Simulation summary

At the DFT (r2SCAN) level, TiHg in P4/mmm, tetragonal shows a shear modulus G of 52 GPa and a modulus of elasticity in tension of 136 GPa.
According to r2SCAN+rVV10, Sc₆BeTe₂ in P-62m, hexagonal has a shear modulus G of 54 GPa and a modulus of elasticity in tension of 131 GPa.
At the DFT (r2SCAN) level, Cr23C6-type Fe23B6 in Fm-3m shows a shear modulus G of 91 GPa and a modulus of elasticity in tension of 235 GPa.
According to DFT (r2SCAN), ordered Cd₀.₂₅Zn₀.₇₅Se in I-42m, tetragonal has a shear modulus G of 25 GPa and a modulus of elasticity in tension of 66 GPa.
According to r2SCAN+rVV10, BiInSe in Pnma, orthorhombic has a shear modulus G of 17 GPa and a modulus of elasticity in tension of 42 GPa.
According to DFT (r2SCAN), GeS₂ in Fdd2, orthorhombic has a shear modulus G of 9 GPa and a modulus of elasticity in tension of 22 GPa. In the lab, GeS2 (amorphous) shows a shear modulus of 8.9 GPa and a Young's modulus of 20 GPa.
According to DFT (PBEsol), Ta5N6 in P63/mcm has a shear modulus G of 186 GPa and a modulus of elasticity in tension of 465 GPa.
At the r2SCAN+rVV10 level, Ag₂HfTe₃ in C2/m, monoclinic shows a shear modulus G of 19 GPa and a modulus of elasticity in tension of 50 GPa.
According to DFT (r2SCAN), delafossite AgCoO₂ in R-3m, rhombohedral (no spin) has a shear modulus G of 58.8 GPa and a modulus of elasticity in tension of 160 GPa.
At the r2SCAN+rVV10 level, ZnGaSnSb₃ in Imm2, orthorhombic shows a shear modulus G of 28 GPa and a modulus of elasticity in tension of 71 GPa.
According to DFT (r2SCAN), LaAl₄ in I4/mmm, tetragonal has a shear modulus G of 30 GPa and a modulus of elasticity in tension of 80 GPa.
At the DFT (PBEsol) level, Y2BiO2 in I4/mmm shows a shear modulus G of 38 GPa and a modulus of elasticity in tension of 97 GPa.